Calculated properties

[PET-OMAD, harmonic (on a structure that the potential relaxed and DFT didn't)] rhombohedral silver bismuth telluride AgBiTe2 (space group R-3m), element: Ag: lowest zone-center optical phonon frequency (MLIP, imaginary shown as negative) = 65 cm^-1, highest Γ-point phonon frequency without LO-TO splitting (machine-learning potential) = 117 cm^-1, lowest cell-doubling zone-boundary phonon frequency (MLIP, imaginary modes shown as negative) = 22 cm^-1, most negative phonon frequency (MLIP, 0 if no imaginary modes) = 0 cm^-1, upper limit of the phonon spectrum predicted by an ML potential = 130 cm^-1, ⟨ω_ph⟩ (ML potential) = 75 cm^-1
[a learned potential, harmonic, on a structure that the potential relaxed and DFT didn't] tetragonal Bi2 F8 O4 Pb5 (space group I4/mmm): lowest zone-center optical phonon frequency (MLIP, imaginary shown as negative) = 25 cm^-1, highest Γ-point phonon frequency without LO-TO splitting (machine-learning potential) = 492 cm^-1, lowest cell-doubling zone-boundary phonon frequency (MLIP, imaginary modes shown as negative) = 14 cm^-1, most negative phonon frequency (MLIP, 0 if no imaginary modes) = 0 cm^-1, upper limit of the phonon spectrum predicted by an ML potential = 500 cm^-1, ⟨ω_ph⟩ (ML potential) = 187 cm^-1
[a learned potential, harmonic, on a structure that the potential relaxed and DFT didn't] TiFe6Si (space group P4/mmm): lowest zone-center optical phonon frequency (MLIP, imaginary shown as negative) = 145 cm^-1, highest Γ-point phonon frequency without LO-TO splitting (machine-learning potential) = 340 cm^-1, lowest cell-doubling zone-boundary phonon frequency (MLIP, imaginary modes shown as negative) = 101 cm^-1, most negative phonon frequency (MLIP, 0 if no imaginary modes) = 0 cm^-1, upper limit of the phonon spectrum predicted by an ML potential = 340 cm^-1, ⟨ω_ph⟩ (ML potential) = 228 cm^-1
[a learned potential, harmonic, on a structure that the potential relaxed and DFT didn't] orthorhombic Ge2 Pb1 S4 (space group Ama2): lowest zone-center optical phonon frequency (MLIP, imaginary shown as negative) = 16 cm^-1, highest Γ-point phonon frequency without LO-TO splitting (machine-learning potential) = 410 cm^-1, lowest cell-doubling zone-boundary phonon frequency (MLIP, imaginary modes shown as negative) = -12 cm^-1, upper limit of the phonon spectrum predicted by an ML potential = 429 cm^-1
[a learned potential, harmonic, on a structure that the potential relaxed and DFT didn't] tetragonal scandium ruthenium silicide ScRu2Si2 (space group I4/mmm), element: Sc: lowest zone-center optical phonon frequency (MLIP, imaginary shown as negative) = 151 cm^-1, highest Γ-point phonon frequency without LO-TO splitting (machine-learning potential) = 467 cm^-1, lowest cell-doubling zone-boundary phonon frequency (MLIP, imaginary modes shown as negative) = 73 cm^-1, most negative phonon frequency (MLIP, 0 if no imaginary modes) = 0 cm^-1, upper limit of the phonon spectrum predicted by an ML potential = 467 cm^-1, ⟨ω_ph⟩ (ML potential) = 252 cm^-1
[PET-MAD, harmonic (on a structure that the potential relaxed and DFT didn't)] tetragonal Na-Pd-Tl compound NaPdTl2 (space group P4/mmm): lowest zone-center optical phonon frequency (MLIP, imaginary shown as negative) = 47 cm^-1, highest Γ-point phonon frequency without LO-TO splitting (machine-learning potential) = 142 cm^-1, lowest cell-doubling zone-boundary phonon frequency (MLIP, imaginary modes shown as negative) = 14 cm^-1, most negative phonon frequency (MLIP, 0 if no imaginary modes) = 0 cm^-1, upper limit of the phonon spectrum predicted by an ML potential = 176 cm^-1, ⟨ω_ph⟩ (ML potential) = 81 cm^-1
[a learned potential, harmonic, on a structure that the potential relaxed and DFT didn't] tetragonal lithium palladium hydride LiPd2H2 (space group I4/mmm), element: Pd: lowest zone-center optical phonon frequency (MLIP, imaginary shown as negative) = 67 cm^-1, highest Γ-point phonon frequency without LO-TO splitting (machine-learning potential) = 827 cm^-1, lowest cell-doubling zone-boundary phonon frequency (MLIP, imaginary modes shown as negative) = 39 cm^-1, most negative phonon frequency (MLIP, 0 if no imaginary modes) = 0 cm^-1, upper limit of the phonon spectrum predicted by an ML potential = 863 cm^-1, ⟨ω_ph⟩ (ML potential) = 393 cm^-1
[a learned potential, harmonic, on a structure that the potential relaxed and DFT didn't] monoclinic B1 O3 Sb1 (space group P2_1/c): lowest zone-center optical phonon frequency (MLIP, imaginary shown as negative) = 45 cm^-1, highest Γ-point phonon frequency without LO-TO splitting (machine-learning potential) = 1406 cm^-1, lowest cell-doubling zone-boundary phonon frequency (MLIP, imaginary modes shown as negative) = 25 cm^-1, most negative phonon frequency (MLIP, 0 if no imaginary modes) = 0 cm^-1, upper limit of the phonon spectrum predicted by an ML potential = 1494 cm^-1, ⟨ω_ph⟩ (ML potential) = 516 cm^-1
[PET-OMAD, harmonic (on a structure that the potential relaxed and DFT didn't)] tetragonal beryllium zinc tin antimonide BeZnSn2Sb4 (space group I-4): lowest zone-center optical phonon frequency (MLIP, imaginary shown as negative) = 49 cm^-1, highest Γ-point phonon frequency without LO-TO splitting (machine-learning potential) = 470 cm^-1, lowest cell-doubling zone-boundary phonon frequency (MLIP, imaginary modes shown as negative) = 34 cm^-1, most negative phonon frequency (MLIP, 0 if no imaginary modes) = 0 cm^-1, upper limit of the phonon spectrum predicted by an ML potential = 473 cm^-1, ⟨ω_ph⟩ (ML potential) = 159 cm^-1
[a learned potential, harmonic, on a structure that the potential relaxed and DFT didn't] triclinic Al7 Mg5 N18 Sc1 Si5 (space group P1): lowest zone-center optical phonon frequency (MLIP, imaginary shown as negative) = 127 cm^-1, highest Γ-point phonon frequency without LO-TO splitting (machine-learning potential) = 1029 cm^-1, lowest cell-doubling zone-boundary phonon frequency (MLIP, imaginary modes shown as negative) = 66 cm^-1, most negative phonon frequency (MLIP, 0 if no imaginary modes) = 0 cm^-1, upper limit of the phonon spectrum predicted by an ML potential = 1084 cm^-1, ⟨ω_ph⟩ (ML potential) = 526 cm^-1
[a learned potential, harmonic, on a structure that the potential relaxed and DFT didn't] orthorhombic Na3 O4 P1 (space group P2_12_12): lowest zone-center optical phonon frequency (MLIP, imaginary shown as negative) = 50 cm^-1, highest Γ-point phonon frequency without LO-TO splitting (machine-learning potential) = 1103 cm^-1, lowest cell-doubling zone-boundary phonon frequency (MLIP, imaginary modes shown as negative) = -70 cm^-1, most negative phonon frequency (MLIP, 0 if no imaginary modes) = -70 cm^-1, upper limit of the phonon spectrum predicted by an ML potential = 1127 cm^-1
[a learned potential, harmonic, on a structure that the potential relaxed and DFT didn't] triclinic Al1 B11 Bi4 S24 (space group P1): lowest zone-center optical phonon frequency (MLIP, imaginary shown as negative) = 22 cm^-1, highest Γ-point phonon frequency without LO-TO splitting (machine-learning potential) = 1000 cm^-1, lowest cell-doubling zone-boundary phonon frequency (MLIP, imaginary modes shown as negative) = 11 cm^-1, most negative phonon frequency (MLIP, 0 if no imaginary modes) = 0 cm^-1, upper limit of the phonon spectrum predicted by an ML potential = 1010 cm^-1, ⟨ω_ph⟩ (ML potential) = 352 cm^-1
[a learned potential, harmonic, on a structure that the potential relaxed and DFT didn't] tetragonal silver mercury fluoride Ag2HgF4 (space group P4_32_12): lowest zone-center optical phonon frequency (MLIP, imaginary shown as negative) = 6 cm^-1, highest Γ-point phonon frequency without LO-TO splitting (machine-learning potential) = 465 cm^-1, lowest cell-doubling zone-boundary phonon frequency (MLIP, imaginary modes shown as negative) = 9 cm^-1, most negative phonon frequency (MLIP, 0 if no imaginary modes) = 0 cm^-1, upper limit of the phonon spectrum predicted by an ML potential = 493 cm^-1, ⟨ω_ph⟩ (ML potential) = 168 cm^-1
[a learned potential, harmonic, on a structure that the potential relaxed and DFT didn't] monoclinic cesium nickel antimonide CsNi2Sb2 (space group C2/m): lowest zone-center optical phonon frequency (MLIP, imaginary shown as negative) = 40 cm^-1, highest Γ-point phonon frequency without LO-TO splitting (machine-learning potential) = 260 cm^-1, lowest cell-doubling zone-boundary phonon frequency (MLIP, imaginary modes shown as negative) = 22 cm^-1, most negative phonon frequency (MLIP, 0 if no imaginary modes) = 0 cm^-1, upper limit of the phonon spectrum predicted by an ML potential = 260 cm^-1, ⟨ω_ph⟩ (ML potential) = 130 cm^-1
[PET-MAD, harmonic (on a structure that the potential relaxed and DFT didn't)] Mg2RhH6 (space group Fm-3m): lowest zone-center optical phonon frequency (MLIP, imaginary shown as negative) = 110 cm^-1, highest Γ-point phonon frequency without LO-TO splitting (machine-learning potential) = 1770 cm^-1, lowest cell-doubling zone-boundary phonon frequency (MLIP, imaginary modes shown as negative) = -133 cm^-1, most negative phonon frequency (MLIP, 0 if no imaginary modes) = -133 cm^-1, upper limit of the phonon spectrum predicted by an ML potential = 1834 cm^-1
[a learned potential, harmonic, on a structure that the potential relaxed and DFT didn't] RbMgF3 (space group Pm-3m): lowest zone-center optical phonon frequency (MLIP, imaginary shown as negative) = 160 cm^-1, highest Γ-point phonon frequency without LO-TO splitting (machine-learning potential) = 419 cm^-1, lowest cell-doubling zone-boundary phonon frequency (MLIP, imaginary modes shown as negative) = 105 cm^-1, most negative phonon frequency (MLIP, 0 if no imaginary modes) = 0 cm^-1, upper limit of the phonon spectrum predicted by an ML potential = 524 cm^-1, ⟨ω_ph⟩ (ML potential) = 257 cm^-1
[PET-MAD, harmonic (on a structure that the potential relaxed and DFT didn't)] orthorhombic hafnium zirconium hydride HfZrH (space group Cmme), element: H: lowest zone-center optical phonon frequency (MLIP, imaginary shown as negative) = 86 cm^-1, highest Γ-point phonon frequency without LO-TO splitting (machine-learning potential) = 1430 cm^-1, lowest cell-doubling zone-boundary phonon frequency (MLIP, imaginary modes shown as negative) = 66 cm^-1, most negative phonon frequency (MLIP, 0 if no imaginary modes) = 0 cm^-1, upper limit of the phonon spectrum predicted by an ML potential = 1483 cm^-1, ⟨ω_ph⟩ (ML potential) = 537 cm^-1
[a learned potential, harmonic, on a structure that the potential relaxed and DFT didn't] trigonal ordered K1.5Li0.5BeF4 (space group P-3m1): lowest zone-center optical phonon frequency (MLIP, imaginary shown as negative) = 44 cm^-1, highest Γ-point phonon frequency without LO-TO splitting (machine-learning potential) = 960 cm^-1, lowest cell-doubling zone-boundary phonon frequency (MLIP, imaginary modes shown as negative) = -9 cm^-1, upper limit of the phonon spectrum predicted by an ML potential = 997 cm^-1
[PET-MAD, harmonic (on a structure that the potential relaxed and DFT didn't)] hexagonal La-Pt compound LaPt5 (space group P6/mmm), element: La: lowest zone-center optical phonon frequency (MLIP, imaginary shown as negative) = 44 cm^-1, highest Γ-point phonon frequency without LO-TO splitting (machine-learning potential) = 210 cm^-1, lowest cell-doubling zone-boundary phonon frequency (MLIP, imaginary modes shown as negative) = 25 cm^-1, most negative phonon frequency (MLIP, 0 if no imaginary modes) = 0 cm^-1, upper limit of the phonon spectrum predicted by an ML potential = 230 cm^-1, ⟨ω_ph⟩ (ML potential) = 107 cm^-1
[a learned potential, harmonic, on a structure that the potential relaxed and DFT didn't] HfTi (space group P-6m2): lowest zone-center optical phonon frequency (MLIP, imaginary shown as negative) = 123 cm^-1, highest Γ-point phonon frequency without LO-TO splitting (machine-learning potential) = 154 cm^-1, lowest cell-doubling zone-boundary phonon frequency (MLIP, imaginary modes shown as negative) = 57 cm^-1, most negative phonon frequency (MLIP, 0 if no imaginary modes) = -41 cm^-1, upper limit of the phonon spectrum predicted by an ML potential = 256 cm^-1
[PET-MAD, harmonic (on a structure that the potential relaxed and DFT didn't)] tetragonal potassium barium bismuth hydride K3Ba2Bi2H (space group I-4m2), element: Ba: lowest zone-center optical phonon frequency (MLIP, imaginary shown as negative) = 33 cm^-1, highest Γ-point phonon frequency without LO-TO splitting (machine-learning potential) = 777 cm^-1, lowest cell-doubling zone-boundary phonon frequency (MLIP, imaginary modes shown as negative) = 19 cm^-1, most negative phonon frequency (MLIP, 0 if no imaginary modes) = 0 cm^-1, upper limit of the phonon spectrum predicted by an ML potential = 836 cm^-1, ⟨ω_ph⟩ (ML potential) = 160 cm^-1
[PET-OMat, harmonic, on a structure that the potential relaxed and DFT didn't] Hf2Ta5Ga (space group P4/mmm): lowest zone-center optical phonon frequency (MLIP, imaginary shown as negative) = 50 cm^-1, highest Γ-point phonon frequency without LO-TO splitting (machine-learning potential) = 167 cm^-1, lowest cell-doubling zone-boundary phonon frequency (MLIP, imaginary modes shown as negative) = 23 cm^-1, most negative phonon frequency (MLIP, 0 if no imaginary modes) = 0 cm^-1, upper limit of the phonon spectrum predicted by an ML potential = 199 cm^-1, ⟨ω_ph⟩ (ML potential) = 113 cm^-1
[a learned potential, harmonic, on a structure that the potential relaxed and DFT didn't] Sr2HfZrO6 (space group P21/c): lowest zone-center optical phonon frequency (MLIP, imaginary shown as negative) = 97 cm^-1, highest Γ-point phonon frequency without LO-TO splitting (machine-learning potential) = 816 cm^-1, lowest cell-doubling zone-boundary phonon frequency (MLIP, imaginary modes shown as negative) = 63 cm^-1, most negative phonon frequency (MLIP, 0 if no imaginary modes) = 0 cm^-1, upper limit of the phonon spectrum predicted by an ML potential = 816 cm^-1, ⟨ω_ph⟩ (ML potential) = 307 cm^-1
[a learned potential, harmonic, on a structure that the potential relaxed and DFT didn't] monoclinic praseodymium scandium rhodium oxide Pr4Sc3Rh5O18 (space group P2_1/c): lowest zone-center optical phonon frequency (MLIP, imaginary shown as negative) = 38 cm^-1, highest Γ-point phonon frequency without LO-TO splitting (machine-learning potential) = 736 cm^-1, lowest cell-doubling zone-boundary phonon frequency (MLIP, imaginary modes shown as negative) = 18 cm^-1, most negative phonon frequency (MLIP, 0 if no imaginary modes) = 0 cm^-1, upper limit of the phonon spectrum predicted by an ML potential = 745 cm^-1, ⟨ω_ph⟩ (ML potential) = 354 cm^-1
[a learned potential, harmonic, on a structure that the potential relaxed and DFT didn't] LaY3I2Cl2O12 (space group P21212), element: I: lowest zone-center optical phonon frequency (MLIP, imaginary shown as negative) = 45 cm^-1, highest Γ-point phonon frequency without LO-TO splitting (machine-learning potential) = 784 cm^-1, lowest cell-doubling zone-boundary phonon frequency (MLIP, imaginary modes shown as negative) = 27 cm^-1, most negative phonon frequency (MLIP, 0 if no imaginary modes) = 0 cm^-1, upper limit of the phonon spectrum predicted by an ML potential = 825 cm^-1, ⟨ω_ph⟩ (ML potential) = 359 cm^-1
[PET-OMat, harmonic (on a structure that the potential relaxed and DFT didn't)] orthorhombic Ba1 Na2 O1 S4 U1 (space group Imm2): lowest zone-center optical phonon frequency (MLIP, imaginary shown as negative) = 27 cm^-1, highest Γ-point phonon frequency without LO-TO splitting (machine-learning potential) = 377 cm^-1, lowest cell-doubling zone-boundary phonon frequency (MLIP, imaginary modes shown as negative) = -36 cm^-1, most negative phonon frequency (MLIP, 0 if no imaginary modes) = -36 cm^-1, upper limit of the phonon spectrum predicted by an ML potential = 566 cm^-1
[PET-MAD, harmonic (on a structure that the potential relaxed and DFT didn't)] MgClF (space group P4/nmm): lowest zone-center optical phonon frequency (MLIP, imaginary shown as negative) = 81 cm^-1, highest Γ-point phonon frequency without LO-TO splitting (machine-learning potential) = 485 cm^-1, lowest cell-doubling zone-boundary phonon frequency (MLIP, imaginary modes shown as negative) = -45 cm^-1, most negative phonon frequency (MLIP, 0 if no imaginary modes) = -45 cm^-1, upper limit of the phonon spectrum predicted by an ML potential = 533 cm^-1
[a learned potential, harmonic, on a structure that the potential relaxed and DFT didn't] monoclinic potassium barium tin sulfide K2BaSnS4 (space group Cm): lowest zone-center optical phonon frequency (MLIP, imaginary shown as negative) = 69 cm^-1, highest Γ-point phonon frequency without LO-TO splitting (machine-learning potential) = 346 cm^-1, lowest cell-doubling zone-boundary phonon frequency (MLIP, imaginary modes shown as negative) = 35 cm^-1, most negative phonon frequency (MLIP, 0 if no imaginary modes) = 0 cm^-1, upper limit of the phonon spectrum predicted by an ML potential = 371 cm^-1, ⟨ω_ph⟩ (ML potential) = 167 cm^-1
[a learned potential, harmonic, on a structure that the potential relaxed and DFT didn't] Zn2SbN3 (space group Imm2), element: Sb: lowest zone-center optical phonon frequency (MLIP, imaginary shown as negative) = 133 cm^-1, highest Γ-point phonon frequency without LO-TO splitting (machine-learning potential) = 724 cm^-1, lowest cell-doubling zone-boundary phonon frequency (MLIP, imaginary modes shown as negative) = 71 cm^-1, most negative phonon frequency (MLIP, 0 if no imaginary modes) = 0 cm^-1, upper limit of the phonon spectrum predicted by an ML potential = 774 cm^-1, ⟨ω_ph⟩ (ML potential) = 371 cm^-1
[PET-OMAD, harmonic (on a structure that the potential relaxed and DFT didn't)] tetragonal sodium palladium hydride NaPd2H2 (space group I4/mmm), element: H: lowest zone-center optical phonon frequency (MLIP, imaginary shown as negative) = 56 cm^-1, highest Γ-point phonon frequency without LO-TO splitting (machine-learning potential) = 813 cm^-1, lowest cell-doubling zone-boundary phonon frequency (MLIP, imaginary modes shown as negative) = 27 cm^-1, most negative phonon frequency (MLIP, 0 if no imaginary modes) = 0 cm^-1, upper limit of the phonon spectrum predicted by an ML potential = 872 cm^-1, ⟨ω_ph⟩ (ML potential) = 367 cm^-1
[PET-MAD, harmonic (on a structure that the potential relaxed and DFT didn't)] tetragonal calcium tantalum hydride CaTa4H5 (space group I-4m2), element: H: lowest zone-center optical phonon frequency (MLIP, imaginary shown as negative) = 73 cm^-1, highest Γ-point phonon frequency without LO-TO splitting (machine-learning potential) = 1426 cm^-1, lowest cell-doubling zone-boundary phonon frequency (MLIP, imaginary modes shown as negative) = 37 cm^-1, most negative phonon frequency (MLIP, 0 if no imaginary modes) = 0 cm^-1, upper limit of the phonon spectrum predicted by an ML potential = 1482 cm^-1, ⟨ω_ph⟩ (ML potential) = 652 cm^-1
[a learned potential, harmonic, on a structure that the potential relaxed and DFT didn't] trigonal potassium iridium telluride KIrTe2 (space group P-3m1), element: Te: lowest zone-center optical phonon frequency (MLIP, imaginary shown as negative) = 96 cm^-1, highest Γ-point phonon frequency without LO-TO splitting (machine-learning potential) = 191 cm^-1, lowest cell-doubling zone-boundary phonon frequency (MLIP, imaginary modes shown as negative) = 28 cm^-1, most negative phonon frequency (MLIP, 0 if no imaginary modes) = 0 cm^-1, upper limit of the phonon spectrum predicted by an ML potential = 191 cm^-1, ⟨ω_ph⟩ (ML potential) = 133 cm^-1